DFT results

GaRhTi2 (F-43m, cubic); r2SCAN; gallium 4p occupation number per atom 2.7; centre of gravity of the occupied Ga 4p states with respect to the Fermi energy -2.92 eV